DFT results

Compound & Symmetry & System & Theory & E_strain [meV per atom] & Mean biaxial stress (tension positive) [GPa] \\
\hline
NiCo5Pd2 & P3m1 & -1.5% biaxial strain in the (0001) plane & MACE-MPA-0 (machine-learned potential) & 7.035 & -6.347 \\